Crystal  Method  Result
2D heterostructure MoSe<sub>2</sub>/Mo<sub>x</sub>W<sub>1−x</sub>Te<sub>2</sub> (x = 0.75)  HSE06 with r²SCAN's spin-orbit shift  computed bandgap of the bottom layer 1.328 eV; computed bandgap of the top layer 1.795 eV
In<sub>x</sub>Al<sub>1−x</sub>As (x = 0.125)/In<sub>0.25</sub>Al<sub>0.125</sub>Ga<sub>0.625</sub>P interface, (001) orientation, at the in-plane lattice constant of GaAs  HSE06 + SOC  E<sub>c</sub>(second layer) - E<sub>c</sub>(first layer) 0.039 eV; E<sub>v</sub>(first layer) - E<sub>v</sub>(second layer) 0.045 eV; computed bandgap of the first layer 1.869 eV; computed bandgap of the second layer 1.952 eV
R-3m RbTmO<sub>2</sub> (0001) with a P6<sub>3</sub>/mmc RhTe (10-11) overlayer  r²SCAN+rVV10  d<sub>min</sub> (film–substrate) 3.64 Å
In0.625Al0.1875Ga0.1875P/In0.625Ga0.375P on In0.625Ga0.375P(001)  HSE06 + SOC  E<sub>c</sub>(second layer) - E<sub>c</sub>(first layer) -0.169 eV; E<sub>v</sub>(first layer) - E<sub>v</sub>(second layer) -0.114 eV; computed bandgap of the first layer 1.997 eV; computed bandgap of the second layer 1.714 eV